Simulation summary

CaTiGeO₅ (No. 15), (100)-oriented surface, outermost layer O, subsurface O and CaTiGeO, from the bulk band edges by HSE06 -> E_vac − E_VBM 8.11 eV
Ba₂InAlO₅ (No. 194), (101̄0)-oriented surface, outermost layer half a plane of O, subsurface Ba₃In₂O₂, 4 O and Ba₂Al₄O₄, from the bulk band edges by r2SCAN -> E_vac − E_VBM 5.32 eV
CsMn₂V₂O₇Cl (No. 28), (100)-oriented surface, outermost layer half a plane of Mn₂Cl, subsurface O, from the bulk band edges by HSE06 -> E_vac − E_VBM 6.02 eV
Li₄Sr₃Si₂N₆ (No. 12), (001)-oriented surface, outermost layer half a plane of Sr, subsurface 2 Li, from the bulk band edges by r2SCAN -> E_vac − E_VBM 2.07 eV
Rb₂ZrF₆ (No. 164), (0001)-oriented surface, outermost layer Rb, subsurface 3 F, from the bulk band edges by HSE06 -> E_vac − E_VBM 9.64 eV
Li8TaNb7O24 (R3), (11-20) surface, ending in half a plane of O over half a plane of O and 2 O, from the bulk band edges by HSE06 -> E_vac − E_VBM 9.23 eV
Ba₃In₂O₅F₂ (No. 139), (105)-oriented surface, outermost layer half a plane of BaIn₂O₂, subsurface Ba, from the bulk band edges by HSE06 -> E_vac − E_VBM 3.87 eV
HoBi₂O₄Br (No. 123), (001)-oriented surface, outermost layer half a plane of Br, subsurface Bi, from the bulk band edges by HSE06 (remark: 4f levels left out) -> E_vac − E_VBM 7.37 eV
BaSrSiS₄ (No. 11), (010)-oriented surface, outermost layer half a plane of S, subsurface BaSrSiS₂, from the bulk band edges by r²SCAN+rVV10 -> E_vac − E_VBM 6.21 eV
Ca₃Cu₂Zn₂As₄ (No. 164), (101̄1)-oriented surface, outermost layer Ca (out of CaAs), subsurface Cu, As (out of CaAs) and As, from the bulk band edges by r2SCAN -> E_vac − E_VBM 2.36 eV
orthorhombic CaZrO₃, (001)-oriented surface, outermost layer 2 O, subsurface O, from the bulk band edges by HSE06 -> E_vac − E_VBM 7.04 eV
X2-Y2SiO5 (C2/c), (10-1) surface, ending in O over O and Y, from the bulk band edges by r2SCAN -> E_vac − E_VBM 7.34 eV
ZnBeTe2 (I-42d), (102) surface, ending in Te over Zn2Be2Te2, from the bulk band edges by HSE06 -> E_vac − E_VBM 5.64 eV
Ba2SrAs4 (Fdd2), (010) surface, ending in BaAs over SrAs2, from the bulk band edges by HSE06 -> E_vac − E_VBM 3.61 eV
Pb5(PO4)3Cl (P63/m), (10-12) surface, ending in O (out of Pb2O) over O (out of Pb2O2), O, half a plane of Pb2P2O2, Pb2O (out of Pb2O2), 2 Pb (out of Pb2O) and O, from the bulk band edges by r2SCAN -> E_vac − E_VBM 6.56 eV
ZnBe₃Te₄ (No. 215), (210)-oriented surface, outermost layer half a plane of Be, subsurface Te, from the bulk band edges by HSE06 -> E_vac − E_VBM 5.74 eV